Simulation summary

amorphous Al2O3 on amorphous InGaZnO4, O atom (bonded to 3 Al at 1.76 to 1.86 Å; 3.8 Å from the defect's centre; 4.6 Å into the amorphous Al2O3 from the interface) at an O vacancy with added 2 F (charge 0; 2.3 Å into the amorphous Al2O3 from the interface) in a stack by r²SCAN ΔSCF on HSE06 geometries (remark: atoms' shifts narrowly missed their lab check; one small model of the interface) -> O 1s core-level shift relative to the same atom in the defect-free structure -0.32 eV
Ga-Zn-O in the amorphous phase (Ga:Zn at. ratio 1:1), O atom (neighbours Ga at 1.84 Å (which has 4 O), Zn at 1.99 Å (3 O), Ga at 2.17 Å (5 O), Zn at 2.24 Å (3 O); 2.89 Å from the defect) at an O vacancy holding one H (charge -1; as H on metal; the missing O was bonded to 1 Ga and 2 Zn; nearest metals Ga at 1.7 Å, Zn at 2.0 Å, Zn at 2.3 Å, Zn at 2.8 Å and Ga at 3.6 Å) by HSE06 ΔSCF on r²SCAN geometries (remark: not checked against measurements; a learned potential made the glass; it may ionize in a larger cell; metals trap two of the electrons; without the cell's charged background, about 0.2 eV higher per unit of positive charge) -> O 1s BE shift vs. mean O BE of the defect-free film -0.20 eV
amorphous SiO2 with an amorphous Al2O3 overlayer, O atom (bonded to 2 Si at 1.60 to 1.64 Å with an angle of 123°; 2.7 Å from the defect's centre; 2.3 Å into the amorphous SiO2 from the interface) at interstitial H (charge -1; 4.5 Å into the amorphous SiO2 from the interface) in a stack by HSE06 ΔSCF (remark: atoms' shifts narrowly missed their lab check; one small model of the interface; includes this model's interface dipole) -> O 1s core-level shift with respect to the mean binding energy in the interior of a-Al2O3 without the defect -0.88 eV
amorphous HfO2 on amorphous In3GaZn2O8, O atom (bonded to 1 Ga at 1.84 Å and 2 Hf at 2.07 to 2.25 Å; 2.6 Å from the defect's centre; 0.7 Å into the amorphous HfO2 from the interface) at an O vacancy (charge +2; 0.5 Å into the amorphous In3GaZn2O8 from the interface) in a stack by r²SCAN ΔSCF on HSE06 geometries (remark: atoms' shifts narrowly missed their lab check; one small model of the interface; includes a wider rearrangement of the stack) -> O 1s core-level shift relative to the same atom in the defect-free structure 0.60 eV